With PBEsol ΔSCF on r2SCAN+rVV10 geometries, we obtain for a surface Zr atom (bonded to 6 O, and to F of the adsorbate; 1.1 Å below the adsorbate-free surface's top heavy atom; one of 2 alike) beside intact adsorbed hexafluorobutadiene on clean (-111) face of ZrO₂ in the monoclinic phase (coverage 0.75 × 10¹⁴ cm⁻²) (remark: its lab check passed, but had no case like this; at best metastable, as a reacted form is lower; less sure for a transition metal in a compound) a ΔEB(Zr 3d5/2) relative to the substrate line of 0.12 eV.